Simulation summary

## CoNiSi4 (space group I41/amd), (110) surface, 3.8 Å film
GGA-PBE results
mean nearest-neighbor separation: 2.304 Å
film thickness (nucleus to nucleus): 2.099 Å
shortest nearest-neighbor distance: 2.292 Å

## In2SeS (space group R3m), sheet, 4 layers
PBE+D3(BJ) results
mean nearest-neighbor separation: 2.598 Å
vertical height h between the lowest and highest atoms: 29.81 Å
mean spacing of neighbouring layers: 8.179 Å

## SnSb2S2Te2 (space group R3m), sheet, 2 layers
rev-vdW-DF2 results
mean nearest-neighbor separation: 2.889 Å
vertical height h between the lowest and highest atoms: 23.44 Å
mean spacing of neighbouring layers: 13.19 Å

## NiAs-type nickel bismuthide (space group P6_3/mmc, #194), (11-20) surface plane, 4.1 Å film
r²SCAN results
mean nearest-neighbor separation: 2.563 Å
film thickness (nucleus to nucleus): 2.585 Å
shortest nearest-neighbor distance: 2.563 Å

## W3Ge2Si4 (space group C2/m, #12), (010) surface plane, 9.2 Å film
GGA-PBEsol results
mean nearest-neighbor separation: 2.545 Å
film thickness (nucleus to nucleus): 7.429 Å
shortest nearest-neighbor distance: 2.476 Å

## GeCo (space group Pm-3m, #221), (110) surface plane, 10.4 Å film
GGA-PBE results
mean nearest-neighbor separation: 2.457 Å
film thickness (nucleus to nucleus): 8.549 Å
shortest nearest-neighbor distance: 2.375 Å

## CsCl-type YCu, (110) surface plane, 14.8 Å film
GGA-PBE results
mean nearest-neighbor separation: 2.894 Å
film thickness (nucleus to nucleus): 12.39 Å
shortest nearest-neighbor distance: 2.843 Å

## HfC, (001) film, about 12 Å thick, with Zr for the outermost Hf
GGA-PBE results
mean nearest-neighbor separation: 2.291 Å
vertical height h between the lowest and highest atoms: 9.330 Å
distance from a substituted site to the nearest host atom in the film: 2.254 Å

## scheelite-type CaZnF4, (001) surface plane, 5.6 Å film
GGA-PBE results
mean nearest-neighbor separation: 1.998 Å
film thickness (nucleus to nucleus): 4.653 Å
shortest nearest-neighbor distance: 1.920 Å

## Mg2Ge3O8 (space group C2/m, #12), (100) surface plane, 4.9 Å film
r²SCAN results
mean nearest-neighbor separation: 1.877 Å
film thickness (nucleus to nucleus): 3.211 Å
shortest nearest-neighbor distance: 1.869 Å

## V2CP MAX phase (space group P63/mmc), (11-20) surface, 6.1 Å film
GGA-PBEsol results
mean nearest-neighbor separation: 2.065 Å
film thickness (nucleus to nucleus): 5.037 Å
shortest nearest-neighbor distance: 1.954 Å

## Hf2MnCo (space group P4/mmm, #123), (110) surface plane, 6.6 Å film
GGA-PBEsol results
remark: doubtful
mean nearest-neighbor separation: 2.620 Å
film thickness (nucleus to nucleus): 4.403 Å
shortest nearest-neighbor distance: 2.547 Å